First-principles data

Within ωB97M-V/C-PCM//B3LYP-D4, the aqueous cleavage of the Si-O bond of Si(OSiH3)(OH)2-OH (a cluster model of SiO2) by two HF (3 further explicit waters, etchant at 1 mol/L, its parts already together, associative path) (remark: this method missed its lab check) is found to have an overall free-energy barrier ΔG‡ (25 °C, largest climb from the reactants or any earlier minimum) of 66.4 kJ mol⁻¹ and a lg(k/s⁻¹) per bond from Eyring theory at 25 °C and c(preassociated etchant) = 1 mol/L of 1.2.
the exchange reaction TiH3Cl(g) + BH3(g) → TiH4(g) + BH2Cl(g) was studied in collision-limit rate theory on r2SCAN-D4//ωB97X-D3(BJ) (remark: not checked against measurements; no saddle was found, and the real rate may be far lower; the pair may be trapped as a complex), where its upper bound on log10 k_HPL at 100 °C (k in cm³/molecule/s) equals -26.4, its upper bound on log10 k_HPL at 200 °C (k in cm³/molecule/s) equals -22.7, its upper bound on log10 k_HPL at 300 °C (k in cm³/molecule/s) equals -20.4 and its upper bound on log10 k_HPL at 400 °C (k in cm³/molecule/s) equals -18.7.
the combined H3PO4 and H3O⁺ cleavage of the Si-O bond of Si(CH3)3-OSi(OH)3, a cluster model of a silylated oxide or low-k film, in water (direct reaction with 1 M pre-associated etchant without forming an adduct, 3 extra explicit solvent waters) was studied in ωB97M-V/SMD//B3LYP-D4 (remark: this method missed its lab check), where its Gibbs energy change ΔG for forming the prereaction complex from the separated reactants at 25 °C equals 27.0 kJ mol⁻¹ and its ΔGPC relative to isolated reactants (T = 25 °C) equals 17.4 kJ mol⁻¹.
Substitutional Zr on the Hf site neighboring substitutional Nb on the Hf site in monoclinic HfO2 (P2_1/c) (charge -1, spin 1, about C1 symmetry, nucleus: Zr with 7 O at 1.99 to 2.28 Å, part of the defect, 3.92 Å from the atom with the most spin) was studied in DFT-HSE06, where its integrated spin magnetization in the atom's Voronoi volume equals 0.020 electrons, its site-projected net spin of s character (PAW sphere) equals 0.002 electrons and its d-projected spin magnetization within the atom's PAW sphere equals 0.015 electrons.